Computed values

an O vacancy near the interface of amorphous La2O3 on amorphous SiO2, 6.0 Å into the amorphous SiO2 from interface 1; HISS (remark: one site in one model; shallow levels aren't counted); preferred charge state for a Fermi level at the valence band top of amorphous La2O3 2 e; most stable charge state when EF lies at the CBM of a-La2O3 0.00 e